| Compound | Space group | Method | Electronic contribution to the dielectric constant from r2SCAN |
|---|---|---|---|
| trigonal BaSiTeO6 | P312 | r2SCAN | 3.17 |
| monoclinic InNb3O9 | P21 | r2SCAN | 5.48 |
| orthorhombic MgZnSe2 | Pmn21 | r2SCAN | 5.20 |
| cubic Nd3Au3Bi4 | I-43d | r2SCAN | 30.03 |
| monoclinic CuAlSeS | Cc | r2SCAN | 6.48 |
| orthorhombic Ag2O3 (silver(III) oxide) | Fdd2 | r2SCAN | 11.36 |
| monoclinic Cu2CdSiTe2Se2 | C2 | r2SCAN | 9.63 |
| cubic Ga3AlSb4 | P-43m | r2SCAN | 13.64 |
| tetragonal CaB2C2 | I4/mcm | r2SCAN | 12.28 |
| BaMo2O4(PO4)2 | P21/c | r2SCAN | 3.40 |
| monoclinic lithium sulfate | - | r2SCAN | 2.21 |
| monoclinic P2H | C2/m | r2SCAN | 6.66 |